Si vacancy with added H near the interface of SiO2 on Si0.75Ge0.25(001) strained to Si, z = 3.5 Å into Si0.75Ge0.25, with z = 0 at interface 1 by HISS (remark: one site in one model; one charge is only metastable; the defect moves or rebonds away from this site; the same calculation in HSE06 missed its lab check) -> transition level above valence band of Si0.75Ge0.25 (+1/0) -0.30 eV